Calculated properties

RPBE//rev-vdW-DF2 gives detachment of CO from surface-bound Ru(CO), with both CO and Ru staying adsorbed, on Ru(10-11) an activation energy from the adsorbed reactant of 0.04 eV. RPBE//rev-vdW-DF2 gives the reaction Ta(C2H5)I4* → Ta(C2H4)I4* + H* on Al-terminated Al3Ta(110) an activation energy from the adsorbed reactant of 1.49 eV. RPBE//rev-vdW-DF2 predicts that AlClI3(a) → AlClI2(a) + I(a) on the Al-terminated (110) face of Al3Ti (remark: a bond is so stretched that an adsorbate may be little more than its pieces; further bonds break past the saddle) has an activation energy from the adsorbed reactant of 0.00 eV. RPBE//rev-vdW-DF2 gives Al–Br bond scission of AlBr* to Al* + Br* over Mo(110) (remark: an earlier saddle may be higher; the saddle is mainly another motion than the bond's breaking) an activation energy from the adsorbed reactant of 0.44 eV and an apparent activation barrier, referenced to the gas-phase reactant of -1.97 eV. r²SCAN+rVV10//rev-vdW-DF2 gives cyclo[C(CH2CH3)(SiCl3)CHCHCHCH]* → cyclo[C(CH2CH3)(SiCl2)CHCHCHCH]* + Cl* on Si-terminated IrSi(011) (b < a < c) (remark: the same calculation in rev-vdW-DF2 missed its lab check) an activation energy from the adsorbed reactant of 2.11 eV and an apparent activation barrier, referenced to the gas-phase reactant of -0.11 eV. r²SCAN+rVV10//rev-vdW-DF2 predicts that the reaction CHC* → C2* + H* on Al/Sc-terminated Al3Sc(111) (remark: the same calculation in rev-vdW-DF2 missed its lab check; the surface itself rearranges) has an activation energy from the adsorbed reactant of 1.01 eV. RPBE//rev-vdW-DF2 gives loss of one F atom from adsorbed SiF2 to the surface, forming SiF* and F*, on Si-terminated TiSi2 (C54) (111) (remark: the surface itself rearranges) an activation energy from the adsorbed reactant of 1.09 eV and an apparent activation barrier, referenced to the gas-phase reactant of -0.13 eV. RPBE//rev-vdW-DF2 gives dissociation of adsorbed SiClOH into SiOH* and Cl* on Si-terminated t-WSi2(112) (tetragonal) an activation energy from the adsorbed reactant of 0.37 eV. RPBE//rev-vdW-DF2 gives the reaction Al(CH3)3Cl* → Al(CH3)3* + Cl* on Al-terminated γ-TiAl(110) (remark: only an estimate, as no saddle converged) an activation energy from the adsorbed reactant of 0.54 eV. rev-vdW-DF2 predicts that SiCl2CH3(a) → SiClCH3(a) + Cl(a) on the Si-terminated (111) face of CoSi2 (remark: this method missed its lab check) has an activation energy from the adsorbed reactant of 0.22 eV. r²SCAN+rVV10//rev-vdW-DF2 gives the reaction Ta((CH3)3CN)(NH)* → Ta((CH3)3CNH)N* on N-terminated ε-TaN(10-11) (remark: the same calculation in rev-vdW-DF2 missed its lab check) an activation energy from the adsorbed reactant of 2.07 eV. optB88-vdW//rev-vdW-DF2 predicts that ZnF2(ads) → ZnF(ads) + F(ads) on the Ir(111) surface (remark: the same calculation in rev-vdW-DF2 missed its lab check) has an activation energy from the adsorbed reactant of 0.16 eV and an apparent activation barrier, referenced to the gas-phase reactant of -1.22 eV. optB88-vdW//rev-vdW-DF2 gives dissociation of adsorbed C2H6 into 2 adsorbed CH3 on the Co/Si-terminated CoSi(100) surface (remark: the same calculation in rev-vdW-DF2 missed its lab check) an activation energy from the adsorbed reactant of 2.23 eV and an apparent activation barrier, referenced to the gas-phase reactant of 1.83 eV. rev-vdW-DF2 gives the reaction HCN* → CH* + N* on Si-terminated ZrSi2(021) (axes c < a < b) (remark: this method missed its lab check) an activation energy from the adsorbed reactant of 1.24 eV and an apparent activation barrier, referenced to the gas-phase reactant of -0.57 eV. RPBE//rev-vdW-DF2 gives the reaction CH3CNCH3* → CH3NCCH2* + H* on Cu(111) an activation energy from the adsorbed reactant of 1.76 eV. r²SCAN+rVV10//rev-vdW-DF2 gives dissociation of adsorbed SiHCH3 into SiCH3* and H* on Si-terminated t-MoSi2(112) (tetragonal) (remark: the same calculation in rev-vdW-DF2 missed its lab check) an activation energy from the adsorbed reactant of 0.66 eV. RPBE//rev-vdW-DF2 gives CH3C(CH2)NCHC(a) → CH2C(CH2)NCHC(a) + H(a) on the Si-terminated (111) face of NiSi2 an activation energy from the adsorbed reactant of 0.83 eV. RPBE//rev-vdW-DF2 predicts that the reaction SiICH3* → SiCH3* + I* on Si-terminated TiSi(210) (axes b < c < a) (remark: the top lies below the separated reactants or products) has an activation energy from the adsorbed reactant of 0.17 eV. optB88-vdW//rev-vdW-DF2 gives the reaction CH2C(CH)CH2* → CH2C(CH)CH* + H* on Ru/Si-terminated CsCl-type RuSi(110) (remark: the same calculation in rev-vdW-DF2 missed its lab check) an activation energy from the adsorbed reactant of 0.91 eV. optB88-vdW//rev-vdW-DF2 gives breakdown of CCHCHCHC already adsorbed on Si-terminated Mo3Si(110) into CHCHCHC* and adsorbed C (remark: the same calculation in rev-vdW-DF2 missed its lab check; the barrier may be too low, as DFT didn't follow the whole path) an activation energy from the adsorbed reactant of 1.54 eV. optB88-vdW//rev-vdW-DF2 gives AlCl2F* → AlClF* + Cl* on Al/Co-terminated CoAl(110) (remark: the same calculation in rev-vdW-DF2 missed its lab check) an activation energy from the adsorbed reactant of 0.10 eV and an apparent activation barrier, referenced to the gas-phase reactant of -1.94 eV. optB88-vdW//rev-vdW-DF2 predicts that the splitting of surface-bound HF into adsorbed fluorine and hydrogen atoms on Al-terminated CuAl2(001) in the θ phase (remark: the same calculation in rev-vdW-DF2 missed its lab check; the saddle is mainly another motion than the bond's breaking) has an activation energy from the adsorbed reactant of 0.02 eV and an apparent activation barrier, referenced to the gas-phase reactant of -0.18 eV. rev-vdW-DF2 gives the surface reaction CH2CNH_ads → CH2CN_ads + H_ads on NiSi(111), Ni/Si termination (remark: this method missed its lab check; the surface itself rearranges) an activation energy from the adsorbed reactant of 1.39 eV and an apparent activation barrier, referenced to the gas-phase reactant of -1.27 eV. rev-vdW-DF2 gives the reaction Al(N(CH3)2)F* → Al(N(CH3)2)* + F* on Al/Ir-terminated IrAl(110) (remark: this method missed its lab check) an activation energy from the adsorbed reactant of 1.29 eV. rev-vdW-DF2 predicts that CH2CNC* → CH2C* + CN* on Rh(111) (remark: this method missed its lab check) has an activation energy from the adsorbed reactant of 0.56 eV. r²SCAN+rVV10//rev-vdW-DF2 gives Al(CH3)2ClF(a) → Al(CH3)ClF(a) + CH3(a) at the Al-terminated RuAl(100) surface (remark: the same calculation in rev-vdW-DF2 missed its lab check) an activation energy from the adsorbed reactant of 0.53 eV. r²SCAN+rVV10//rev-vdW-DF2 predicts that the reaction TaH3Cp2* → TaH3(Cp)* + (Cp)* on Si-terminated TaSi2(10-12) (remark: the same calculation in rev-vdW-DF2 missed its lab check; it probably has a faster way to split; DFT didn't follow the whole path) has an activation energy from the adsorbed reactant of 0.94 eV and an apparent activation barrier, referenced to the gas-phase reactant of -0.60 eV. r²SCAN+rVV10//rev-vdW-DF2 predicts that CHC* → CH* + C* on W(110) (remark: the same calculation in rev-vdW-DF2 missed its lab check) has an activation energy from the adsorbed reactant of 1.36 eV. optB88-vdW//rev-vdW-DF2 gives the elementary step CO2* → CO* + O* on the Si-terminated (011) surface of PtSi (axes b < a < c) (remark: the same calculation in rev-vdW-DF2 missed its lab check) an activation energy from the adsorbed reactant of 0.29 eV and an apparent activation barrier, referenced to the gas-phase reactant of -0.23 eV. RPBE//rev-vdW-DF2 predicts that the surface reaction CH3C(CH3)N_ads → CH3C(CH2)N_ads + H_ads on NiAl(110), Al/Ni termination has an activation energy from the adsorbed reactant of 1.04 eV.